{"compound": "amorphous SiO2 with 4.1 OH/nm²", "system": "reaction O-H* + Hf(MeCp)2Me(OMe) → O-Hf(MeCp)2(OMe)* + CH4 (Hf(MeCp)2Me(OMe) = methoxo(methyl)bis(methylcyclopentadienyl)hafnium) at a full inhibitor layer of butylphosphonic acid (bound by BuPO3H2 + OH* → PC4H10O3* + H2O; 3.4 per nm²), less one molecule per cell,, 1.45 nm² supercell", "method": "optB88-vdW//r2SCAN+rVV10", "remark": "not checked against measurements; a spectator ligand has slipped on or left its metal; one patch of a glass that a learned potential made; the slab has a lower form", "transition-state energy (relative to the separated reactants) [eV]": 0.02, "activation barrier (from the adsorbed state) [eV]": 1.31, "shift of the transition-state energy by the inhibitor (inhibited less uninhibited surface, each at its best site) [eV]": 1.08, "reaction energy (from the separated reactants to the adsorbed products) [eV]": -1.39, "reaction energy (from the separated reactants to the separated products) [eV]": -1.48}